Relaxed structures from a DFT study of an As vacancy near the interface of Al2O3 on In0.5Ga0.5As(110)

They can include metastable forms and reference structures, such as a clean host or a free molecule. Learned potentials proposed many of the starting structures, and made any amorphous part.

A periodic cell (Al60As53Ga30H4In24O90, charge -2, net moment 1 μB), relaxed in r2SCAN:
261
Lattice="11.849 0 0 0 12.4576 0 0.4713 -0.3127 30.4117" pbc="T T T"
As 1.639 4.135 0.136
As 1.635 8.25 0.18
As 7.37 8.283 0.182
As 1.628 12.435 0.309
As 7.827 4.178 0.444
Ga 3.092 6.197 0.485
Ga 9.077 1.932 0.673
Ga 8.907 6.483 0.682
Ga 8.944 10.055 0.736
Ga 2.758 2.098 0.835
Ga 2.744 10.306 0.84
As 7.733 12.304 0.809
H 8.535 12.317 2.095
In 0.228 4.136 2.372
In 0.289 8.229 2.449
In 6.11 4.176 2.513
In 6.065 8.211 2.485
In 0.169 12.354 2.512
As 10.493 2.034 2.643
As 4.458 2.116 2.567
As 4.42 6.172 2.582
As 10.447 6.211 2.566
As 10.445 10.239 2.649
As 4.405 10.258 2.634
In 5.848 12.399 2.736
As 1.685 4.106 4.589
As 7.667 4.093 4.617
As 1.728 8.221 4.641
As 7.624 8.217 4.611
As 1.722 12.385 4.636
Ga 3.066 2.043 4.654
Ga 9.005 2.001 4.676
Ga 3.112 6.147 4.681
Ga 9.047 6.167 4.661
Ga 3.076 10.3 4.745
Ga 8.989 10.294 4.679
As 7.607 12.379 4.698
As 4.453 1.979 6.665
As 10.351 1.985 6.743
In 0.155 4.031 6.748
In 6.05 4.053 6.714
As 4.44 6.127 6.742
As 10.392 6.131 6.738
In 6.02 8.222 6.724
In 11.932 8.247 6.705
In 11.952 12.374 6.722
As 4.444 10.319 6.785
As 10.308 10.324 6.752
In 6.091 -0.066 6.865
As 1.69 -0.091 8.802
Ga 8.93 1.915 8.813
As 1.79 3.933 8.822
As 7.651 4.055 8.784
Ga 3.029 6.086 8.799
Ga 8.98 6.145 8.804
As 1.688 8.195 8.775
As 7.625 8.246 8.797
Ga 8.87 10.422 8.812
Ga 3.333 1.853 8.901
Ga 3.04 10.291 8.872
As 7.421 -0.015 9.099
In 5.951 3.814 10.807
As 4.472 6.067 10.796
In 11.892 8.217 10.83
In 5.953 8.299 10.841
As 10.277 10.306 10.839
In 11.938 -0.102 10.902
As 10.305 1.966 10.902
In 11.989 3.98 10.889
As 10.358 6.081 10.874
As 4.485 10.543 10.86
In 5.068 0.9 11.051
As 7.269 0.017 12.827
Ga 3.064 6.037 12.812
As 1.718 8.147 12.849
Ga 8.717 10.411 12.777
As 1.863 3.87 12.894
Ga 8.883 6.079 12.886
As 7.543 8.191 12.929
Ga 3.099 10.236 12.883
Ga 3.318 1.719 13.011
Ga 8.858 1.913 12.957
As 7.505 4.018 12.975
As 1.683 12.259 13.004
In 11.76 8.206 14.748
As 10.128 10.24 14.779
As 10.424 1.963 14.922
In 12.065 3.983 14.941
As 10.349 6.016 14.892
In 11.791 12.23 14.923
As 4.306 6.093 14.953
In 5.956 8.14 15.037
As 4.469 10.282 15.017
In 5.916 4.008 15.1
In 6.235 -0.081 15.289
As 4.426 1.891 15.269
Ga 2.506 6.343 16.631
Ga 2.743 9.945 16.735
Ga 8.929 10.244 16.914
As 7.866 3.835 16.954
Ga 9.001 6.008 16.962
As 1.032 8.218 17.037
As 1.617 12.214 16.991
Ga 2.794 1.94 17.058
Ga 9.491 1.82 17.192
As 7.568 8.037 17.165
As 1.439 4.148 17.302
As 7.821 -0.044 17.433
O 3.512 6.656 18.235
H 3.461 9.451 18.197
H 7.199 3.893 18.32
O 10.371 9.976 18.276
O 10.706 2.761 18.427
O 9.956 5.524 18.822
O 3.411 1.443 18.951
Al 11.276 4.365 18.995
O 10.463 0.435 19.101
O 4.977 4.108 19.104
Al 11.045 11.327 19.179
Al 2.122 0.136 19.321
Al 3.863 8.002 19.34
Al 3.802 5.363 19.367
Al 7.08 8.466 19.606
O 5.275 9.091 19.576
Al 9.777 9.118 19.727
O 8.088 9.895 19.677
O 0.824 11.174 19.802
Al 11.149 1.799 19.943
O 8.807 7.679 19.872
Al 4.028 2.734 19.981
O 6.312 11.604 20.082
O 2.806 4.138 20.221
Al 9.022 6.041 20.23
O 3.267 11.27 20.226
O 1.107 1.374 20.27
Al 6.251 4.068 20.343
O 2.318 8.378 20.32
O 5.946 2.348 20.426
O 0.746 5.746 20.444
O 4.565 6.631 20.382
Al 4.927 10.629 20.374
O 7.363 5.423 20.508
Al 1.952 10.104 20.55
O 10.954 3.612 20.694
O 11.316 8.554 20.686
Al 8.152 11.235 20.739
Al 6.344 0.72 20.755
O 10.101 10.743 20.766
Al 0.835 7.424 20.893
O 8.073 0.567 21.117
O 6.754 7.977 21.394
Al 1.685 4.655 21.48
Al 5.91 6.394 21.535
O 10.694 1.232 21.709
O 3.561 2.187 21.677
Al 1.869 1.82 21.784
O 5.421 4.577 21.855
O 9.86 5.951 21.856
Al 11.223 9.973 21.964
O 5.266 0.443 22.076
O 5.021 10.209 22.138
Al 9.037 1.444 22.238
Al 10.26 4.223 22.214
O 1.238 9.979 22.167
O 7.794 10.521 22.385
O 1.153 3.236 22.513
Al 6.509 9.273 22.549
O 8.78 3.18 22.607
O 2.642 5.467 22.724
O 0.603 7.125 22.726
O 1.448 0.532 22.961
Al 4.844 2.007 22.981
Al 10.659 7.184 22.982
Al 11.5 0.45 23.061
O 5.188 6.653 23.122
O 10.449 8.912 23.181
Al 4.346 5.071 23.31
O 11.073 11.269 23.295
Al 4.795 11.641 23.25
O 8.968 0.47 23.72
O 11.157 4.411 23.718
Al 1.997 9.695 23.729
O 2.922 8.217 23.848
O 6.486 2.009 23.877
Al 1.987 6.657 23.911
Al 7.991 11.413 23.934
O 4.315 3.459 24.032
Al 7.637 3.345 24.101
O 3.234 10.936 24.143
O 4.124 0.774 24.16
O 6.184 8.757 24.185
O 6.296 11.731 24.198
Al 0.498 3.027 24.298
O 11.218 1.584 24.38
Al 4.562 7.682 24.397
Al 2.38 0.596 24.487
O 6.953 4.794 24.646
O 10.156 6.742 24.613
Al 10.744 10.066 24.591
O 2.098 2.275 24.95
O 3.644 6.059 24.907
O 0.726 9.713 24.919
O 8.887 10.306 24.953
Al 9.54 1.313 25.234
Al 6.053 0.724 25.263
O 8.856 2.957 25.346
Al 11.265 5.368 25.257
O 0.939 6.429 25.393
Al 3.727 2.831 25.567
O 12.126 3.874 25.86
Al 6.586 8.544 25.904
O 2.085 -0.158 26.048
O 7.753 0.521 25.97
Al 3.351 11.065 25.983
O 7.558 7.047 26.072
Al 9.31 7.067 26.149
O 4.852 8.214 26.123
O 5.053 1.846 26.33
Al 6.884 5.348 26.282
O 4.96 11.494 26.313
O 10.798 10.354 26.363
Al 3.814 5.646 26.638
O 3.023 4.023 26.735
O 10.231 5.681 26.758
O 2.549 9.746 26.831
Al 0.677 9.981 26.77
Al 9.014 10.136 26.782
O 10.12 1.455 26.883
O 7.168 9.856 26.926
O 5.407 5.476 27.074
Al 1.211 6.855 27.141
Al 9.02 3.088 27.153
Al 1.353 3.703 27.267
O 9.482 8.406 27.279
O 2.931 6.998 27.426
O 7.769 4.349 27.476
Al 3.769 8.6 27.519
O 12.175 8.312 27.577
Al 7.954 0.382 27.735
Al 5.788 10.771 27.696
Al 1.788 0.349 27.838
O 0.972 2.003 27.816
O 0.772 5.311 27.948
O 0.521 11.487 27.954
O 9.107 11.504 27.976
Al 4.995 1.258 28.08
O 3.428 0.599 28.244
O 6.313 -0.081 28.297
Al 11.116 1.888 28.254
O 8.073 2.033 28.274
O 10.437 3.541 28.312
Al 10.886 5.245 28.354
O 4.776 9.611 28.482
Al 10.692 8.284 28.625
Al 10.752 11.511 28.8
Al 6.988 3.367 28.858
O 5.46 2.628 29.004
O 10.537 6.64 29.347
O 10.726 0.735 29.504
O 10.605 9.841 29.489
H 4.626 5.887 29.739

A periodic cell (Al60As53Ga30H4In24O90, charge +2, net moment 1 μB), relaxed in HSE06:
261
Lattice="11.849 0 0 0 12.4576 0 0.4713 -0.3127 30.4117" pbc="T T T"
As 1.668 4.146 0.118
As 1.644 8.222 0.175
As 7.357 8.26 0.17
As 1.647 12.433 0.29
As 7.828 4.137 0.412
Ga 3.12 6.195 0.466
Ga 9.082 1.902 0.615
Ga 8.901 6.456 0.637
Ga 8.948 10.019 0.708
Ga 2.785 2.103 0.79
Ga 2.754 10.294 0.779
As 7.767 12.274 0.818
H 8.597 12.291 2.089
In 0.236 4.131 2.311
In 0.293 8.216 2.411
As 4.498 2.115 2.544
In 6.146 4.17 2.466
As 10.46 6.199 2.532
In 6.079 8.211 2.451
In 0.181 12.353 2.456
As 10.514 2.03 2.599
As 4.468 6.163 2.565
As 10.474 10.236 2.619
As 4.433 10.255 2.58
In 5.866 12.391 2.657
As 1.715 4.12 4.536
Ga 9.034 2.014 4.606
Ga 3.074 2.05 4.563
As 7.699 4.104 4.588
Ga 3.147 6.156 4.622
Ga 9.07 6.186 4.598
As 1.759 8.215 4.597
As 7.664 8.237 4.564
Ga 3.093 10.3 4.645
Ga 9.025 10.309 4.623
As 1.75 12.391 4.587
As 7.633 12.397 4.633
As 4.524 2.025 6.604
In 0.127 4.103 6.609
In 0.136 12.385 6.636
As 10.411 2.009 6.685
In 6.103 4.13 6.658
As 4.493 6.17 6.699
As 10.398 6.177 6.705
In 0.155 8.243 6.653
In 6.106 8.232 6.661
As 4.499 10.304 6.684
As 10.391 10.316 6.697
In 6.085 12.37 6.725
Ga 2.832 2.029 8.313
Ga 3.133 6.182 8.741
Ga 3.147 10.307 8.731
As 1.726 -0.083 8.771
As 7.676 -0.029 8.797
Ga 9.068 2.019 8.761
As 1.704 4.124 8.765
As 7.685 4.069 8.754
Ga 9.055 6.173 8.797
As 7.678 8.242 8.767
As 1.744 8.25 8.753
Ga 9.046 10.321 8.773
As 4.497 6.075 10.806
In 6.08 8.223 10.838
In 12.012 8.254 10.842
As 10.406 10.338 10.832
As 4.529 10.398 10.781
In 6.138 0.04 10.903
In 11.98 -0.012 10.867
As 10.356 2.021 10.895
In 6.155 4.01 10.87
In 11.982 4.046 10.883
As 10.424 6.158 10.88
Ga 8.936 10.343 12.828
As 1.782 -0.11 12.924
As 1.794 4.091 12.935
Ga 3.18 6.175 12.889
Ga 9.023 6.168 12.942
As 7.629 8.223 12.942
As 1.8 8.251 12.88
Ga 3.228 10.306 12.87
As 7.602 0.008 13.047
Ga 9.021 2.028 13.015
As 7.624 4.082 13.03
Ga 2.883 1.987 13.497
As 10.28 10.277 14.845
In 11.864 -0.133 14.915
In 11.97 8.311 14.906
As 4.604 10.373 14.892
As 10.485 2.034 15.012
As 4.412 6.173 15.002
As 10.442 6.168 14.989
In 12.045 4.102 15.062
In 6.052 8.211 15.059
In 6.042 4.118 15.16
In 6.25 -0.045 15.347
As 4.511 2.011 15.309
Ga 2.623 6.455 16.71
Ga 3.023 10.292 16.742
As 1.648 -0.086 16.928
Ga 8.937 10.258 16.939
As 7.943 3.829 16.991
Ga 9.032 6.024 17.04
Ga 2.783 2.063 17.12
As 1.367 8.483 17.122
As 7.595 8.073 17.184
As 1.489 4.274 17.332
As 7.829 -0.03 17.448
Ga 9.646 1.729 17.371
H 3.983 10.379 17.993
H 7.118 4.016 18.246
O 3.579 6.639 18.347
O 10.327 9.996 18.299
O 10.83 2.835 18.48
O 3.38 1.46 18.934
O 9.96 5.551 18.868
O 10.482 0.503 19.009
Al 11.329 4.456 19.144
O 4.978 4.064 19.16
Al 10.966 11.35 19.228
Al 2.088 0.131 19.321
Al 3.8 5.291 19.433
Al 3.854 7.853 19.594
Al 7.028 8.449 19.642
O 5.157 9.03 19.589
Al 9.727 9.108 19.737
O 8.038 9.878 19.695
O 0.78 11.185 19.733
O 8.747 7.664 19.874
Al 11.166 1.832 19.99
Al 4.014 2.692 20.03
O 6.25 11.571 20.08
O 2.765 4.095 20.241
O 3.183 11.263 20.244
O 1.095 1.358 20.292
Al 8.981 6.034 20.271
O 2.271 8.359 20.336
O 5.919 2.297 20.438
Al 6.231 4.013 20.428
O 0.682 5.689 20.409
Al 4.845 10.612 20.355
O 7.335 5.383 20.546
O 4.518 6.512 20.537
Al 1.863 10.098 20.541
O 11.271 8.543 20.666
Al 6.293 0.673 20.793
O 10.913 3.605 20.762
O 10.061 10.748 20.768
Al 8.069 11.194 20.788
Al 0.763 7.387 20.904
O 8.027 0.522 21.119
O 6.687 7.948 21.406
Al 1.646 4.616 21.509
Al 5.925 6.324 21.627
O 10.648 1.18 21.687
O 3.529 2.153 21.699
Al 1.841 1.788 21.822
O 5.427 4.509 21.93
O 9.809 5.932 21.882
Al 11.165 9.947 21.987
O 5.202 0.403 22.09
O 4.959 10.179 22.117
Al 8.994 1.403 22.244
O 1.172 9.956 22.157
Al 10.182 4.199 22.267
O 7.738 10.482 22.412
O 1.118 3.206 22.531
O 8.721 3.134 22.62
Al 6.437 9.253 22.569
O 2.608 5.443 22.724
O 0.552 7.067 22.706
O 1.394 0.502 22.977
Al 4.797 1.964 23.021
Al 10.615 7.147 23.017
Al 11.446 0.418 23.069
O 5.177 6.594 23.188
O 10.41 8.875 23.188
O 11.022 11.237 23.303
Al 4.732 11.597 23.255
Al 4.306 5.029 23.356
O 8.925 0.429 23.719
O 11.113 4.386 23.735
Al 1.943 9.662 23.726
O 2.867 8.18 23.835
O 6.426 1.952 23.897
Al 1.947 6.618 23.924
Al 7.933 11.386 23.973
Al 7.567 3.287 24.125
O 4.257 3.414 24.058
O 3.185 10.891 24.142
O 4.067 0.729 24.179
O 6.112 8.73 24.194
O 6.231 11.678 24.197
Al 0.446 2.994 24.312
O 11.157 1.562 24.369
Al 4.503 7.651 24.414
Al 2.324 0.569 24.503
O 10.108 6.709 24.632
Al 10.698 10.037 24.608
O 6.903 4.742 24.663
O 3.575 6.026 24.917
O 0.675 9.686 24.918
O 2.042 2.241 24.97
O 8.85 10.27 24.964
Al 9.485 1.276 25.231
Al 5.973 0.652 25.286
Al 11.217 5.336 25.273
O 8.795 2.908 25.358
O 0.887 6.397 25.393
Al 3.677 2.79 25.592
O 12.071 3.84 25.868
Al 6.533 8.498 25.909
O 7.698 0.45 25.956
Al 3.307 11.028 25.978
O 2.041 -0.198 26.052
O 7.503 7.003 26.076
O 4.799 8.173 26.133
Al 9.251 7.025 26.159
Al 6.828 5.303 26.291
O 4.912 11.474 26.317
O 4.999 1.803 26.35
O 10.755 10.314 26.384
Al 3.763 5.614 26.648
O 2.975 3.99 26.746
O 10.174 5.643 26.763
O 2.503 9.712 26.826
Al 0.638 9.948 26.772
Al 8.963 10.092 26.788
O 10.064 1.405 26.879
O 7.115 9.811 26.927
O 5.352 5.433 27.082
Al 1.166 6.817 27.14
Al 8.96 3.043 27.157
Al 1.307 3.67 27.258
O 9.43 8.364 27.284
O 2.881 6.964 27.439
O 7.705 4.296 27.487
Al 3.717 8.568 27.518
O 12.137 8.275 27.584
Al 7.902 0.331 27.719
Al 5.739 10.728 27.693
Al 1.746 0.323 27.822
O 0.929 1.976 27.823
O 0.725 5.272 27.95
O 0.485 11.462 27.96
O 9.054 11.46 27.98
Al 4.948 1.202 28.088
Al 11.071 1.852 28.229
O 6.268 -0.131 28.302
O 3.375 0.562 28.264
O 8.019 1.979 28.271
O 10.383 3.499 28.311
Al 10.84 5.201 28.341
O 4.714 9.584 28.489
Al 10.65 8.248 28.608
Al 10.706 11.476 28.765
Al 6.929 3.306 28.851
O 5.414 2.551 29.051
O 10.5 6.598 29.346
O 10.684 0.708 29.494
O 10.572 9.807 29.48
H 4.686 5.894 29.749

A periodic cell (Al60As53Ga30H4In24O90, charge -1), relaxed in HSE06:
261
Lattice="11.849 0 0 0 12.4576 0 0.4713 -0.3127 30.4117" pbc="T T T"
As 1.66 4.193 0.162
As 1.649 8.302 0.211
As 7.371 8.316 0.206
As 1.638 0.034 0.338
As 7.821 4.192 0.431
Ga 3.112 6.257 0.513
Ga 9.074 1.956 0.674
Ga 8.912 6.503 0.665
Ga 8.967 10.07 0.747
Ga 2.768 2.155 0.874
Ga 2.748 10.363 0.878
As 7.758 12.325 0.867
H 8.58 12.333 2.143
In 0.233 4.193 2.372
In 6.12 4.232 2.503
In 0.298 8.286 2.463
In 6.088 8.279 2.511
In 0.18 12.415 2.532
As 10.505 2.089 2.644
As 4.476 2.175 2.609
As 4.448 6.239 2.611
As 10.459 6.269 2.558
As 4.423 10.318 2.665
As 10.465 10.3 2.673
In 5.86 0 2.759
As 1.682 4.18 4.589
As 7.705 4.174 4.582
Ga 9.055 6.263 4.638
As 7.652 8.323 4.633
As 1.725 -0.002 4.667
As 7.604 0.007 4.738
Ga 3.058 2.115 4.669
Ga 9.026 2.066 4.678
Ga 3.117 6.223 4.694
As 1.718 8.292 4.667
Ga 9.026 10.405 4.718
Ga 3.079 10.367 4.759
As 4.49 2.105 6.661
In 11.948 4.134 6.692
In 6.106 4.16 6.653
As 4.458 6.209 6.748
As 10.369 6.229 6.731
In 6.039 8.294 6.726
In 11.904 8.35 6.715
In 0.209 0.056 6.821
As 10.354 2.05 6.77
As 4.467 10.392 6.794
As 10.346 10.477 6.817
In 6.068 0.023 6.89
Ga 8.921 2.005 8.835
As 7.598 4.1 8.793
As 1.695 4.173 8.774
Ga 8.974 6.173 8.806
Ga 3.016 6.272 8.783
As 7.639 8.289 8.803
As 1.673 8.361 8.766
As 1.885 0.172 8.894
Ga 3.403 2.346 8.877
Ga 3.068 10.434 8.86
Ga 8.875 10.462 8.87
As 7.394 0.06 9.136
In 5.547 3.659 10.463
As 4.445 6.09 10.771
In 11.902 8.229 10.828
In 12.007 -0.056 10.89
As 10.335 1.975 10.89
In 11.995 4.008 10.898
As 10.363 6.093 10.864
In 6.014 8.213 10.858
As 10.336 10.344 10.852
As 4.462 10.359 10.9
In 5.471 0.341 11.375
As 7.329 3.9 12.697
Ga 3.08 6.002 12.807
Ga 8.811 5.954 12.814
Ga 8.834 10.287 12.827
Ga 8.873 1.944 12.922
As 1.924 3.799 12.851
As 1.693 8.081 12.863
As 7.57 8.123 12.95
Ga 3.08 10.151 12.938
Ga 3.406 1.613 12.962
As 1.718 12.216 13
As 7.473 -0.103 13.055
As 10.31 5.908 14.832
In 11.746 8.087 14.758
As 10.216 10.181 14.824
As 10.43 1.946 14.892
In 0.256 3.929 14.909
As 4.338 6.034 14.935
In 11.816 12.222 14.928
In 5.964 3.952 14.954
As 4.487 10.223 15.038
In 5.974 8.084 15.052
As 4.463 1.853 15.239
In 6.221 -0.139 15.417
Ga 2.544 6.283 16.631
Ga 2.731 9.885 16.73
As 7.839 3.813 16.865
Ga 8.994 5.967 16.946
Ga 8.967 10.206 16.934
Ga 2.806 1.902 17.041
As 1.041 8.132 17.029
As 1.645 12.176 16.975
Ga 9.467 1.827 17.157
As 7.588 8.017 17.165
As 1.44 4.098 17.28
As 7.871 -0.08 17.485
H 6.998 3.859 18.118
O 3.533 6.617 18.236
H 3.446 9.417 18.202
O 10.382 9.933 18.301
O 10.681 2.719 18.411
O 9.934 5.486 18.795
O 3.404 1.427 18.931
Al 11.244 4.317 18.976
O 10.477 0.393 19.113
O 4.986 4.079 19.122
Al 11.04 11.287 19.213
Al 2.115 0.109 19.319
Al 3.86 7.973 19.343
Al 3.817 5.338 19.381
Al 7.077 8.443 19.614
O 5.27 9.068 19.572
Al 9.773 9.086 19.749
O 8.088 9.866 19.691
O 0.833 11.144 19.792
Al 11.141 1.766 19.939
O 8.799 7.646 19.861
Al 4.02 2.707 19.981
O 6.309 11.585 20.088
O 2.808 4.119 20.213
Al 9.016 6.008 20.22
O 3.266 11.242 20.216
O 1.105 1.348 20.264
O 2.312 8.353 20.315
O 5.944 2.321 20.437
Al 6.238 4.041 20.381
O 0.754 5.728 20.445
O 4.566 6.612 20.384
Al 4.926 10.605 20.379
O 7.362 5.382 20.495
Al 1.954 10.077 20.55
O 10.932 3.585 20.671
O 11.307 8.521 20.705
Al 8.142 11.212 20.748
Al 6.34 0.695 20.776
O 10.101 10.706 20.78
Al 0.835 7.4 20.902
O 8.067 0.539 21.132
O 6.751 7.956 21.397
Al 1.69 4.641 21.476
Al 5.902 6.378 21.542
O 10.687 1.22 21.71
O 3.55 2.164 21.67
Al 1.856 1.804 21.779
O 9.86 5.927 21.84
O 5.419 4.571 21.869
Al 11.227 9.944 21.98
O 5.246 0.42 22.079
O 5.017 10.19 22.14
Al 9.033 1.428 22.244
Al 10.257 4.2 22.203
O 1.24 9.954 22.166
O 7.786 10.5 22.392
O 1.143 3.223 22.497
O 8.774 3.161 22.607
Al 6.503 9.254 22.553
O 2.639 5.449 22.726
O 0.6 7.101 22.727
O 1.434 0.526 22.962
Al 4.829 1.984 22.983
Al 10.658 7.162 22.975
Al 11.487 0.436 23.064
O 5.176 6.641 23.122
O 10.458 8.891 23.199
Al 4.338 5.059 23.319
O 11.078 11.251 23.295
Al 4.787 11.62 23.257
O 8.969 0.454 23.723
O 11.153 4.395 23.704
Al 1.992 9.681 23.736
O 6.472 1.992 23.872
Al 1.983 6.64 23.91
O 2.911 8.201 23.852
Al 7.986 11.402 23.938
O 4.305 3.441 24.025
Al 7.623 3.325 24.103
O 3.23 10.92 24.145
O 4.111 0.757 24.161
O 6.177 8.735 24.185
O 6.291 11.718 24.195
Al 0.487 3.015 24.284
O 11.208 1.574 24.376
Al 4.551 7.669 24.395
Al 2.367 0.593 24.483
O 10.141 6.715 24.599
Al 10.747 10.058 24.599
O 6.937 4.769 24.651
O 2.087 2.27 24.944
O 3.636 6.044 24.904
O 0.723 9.712 24.926
O 8.896 10.304 24.954
Al 9.53 1.307 25.231
Al 11.257 5.355 25.243
Al 6.037 0.707 25.263
O 8.843 2.944 25.346
O 0.93 6.415 25.387
Al 3.718 2.821 25.56
O 12.114 3.864 25.844
Al 6.578 8.519 25.903
O 2.073 -0.163 26.04
O 7.741 0.514 25.964
Al 3.344 11.067 25.983
O 7.551 7.024 26.071
Al 9.302 7.05 26.136
O 4.845 8.193 26.117
O 5.035 1.831 26.327
Al 6.87 5.327 26.282
O 4.955 11.493 26.303
O 10.798 10.345 26.374
Al 3.805 5.639 26.636
O 3.014 4.015 26.725
O 10.227 5.672 26.745
O 2.546 9.746 26.828
Al 0.678 9.977 26.775
Al 9.009 10.125 26.777
O 10.109 1.448 26.879
O 7.164 9.838 26.911
O 5.395 5.462 27.075
Al 1.201 6.844 27.13
Al 9.006 3.07 27.152
Al 1.341 3.697 27.241
O 9.477 8.392 27.262
O 2.919 6.993 27.422
O 7.75 4.323 27.474
Al 3.763 8.593 27.505
O 12.174 8.303 27.58
Al 7.944 0.369 27.725
Al 5.786 10.756 27.677
Al 1.778 0.351 27.824
O 0.964 2.007 27.819
O 0.764 5.298 27.938
O 0.523 11.487 27.96
O 9.095 11.493 27.969
Al 4.981 1.23 28.072
O 3.416 0.569 28.241
Al 11.105 1.884 28.247
O 6.307 -0.101 28.289
O 8.071 2.014 28.28
O 10.425 3.536 28.307
Al 10.877 5.238 28.337
O 4.776 9.598 28.46
Al 10.682 8.282 28.61
Al 10.743 11.509 28.782
Al 6.975 3.341 28.85
O 5.456 2.591 29.005
O 10.524 6.634 29.333
O 10.713 0.732 29.495
O 10.594 9.84 29.481
H 4.653 5.949 29.768
